r²SCAN run on Co5Pt [P4/mmm] finished: reflectance (450 nm) = 62 %, reflectance (550 nm) = 63 %, reflectance (633 nm) = 63 %, reflectance (650 nm) = 65 %
HSE06 run on RbTlRuBr6 [P312] finished: computed least direct gap = 1.38 eV, computed band gap with spin-orbit coupling = 1.15 eV, computed least direct gap with spin-orbit coupling = 1.23 eV
r²SCAN run on La3Pt8Ga3 [C2/m] finished: mean Bader charge (La) = 1.70 e, mean Bader charge (Pt) = -0.89 e, mean Bader charge (Ga) = 0.66 e
r²SCAN + SOC run on Cs2LiIrF6 [Fm-3m, cubic] finished: r2SCAN gap with the coupling = 2.48 eV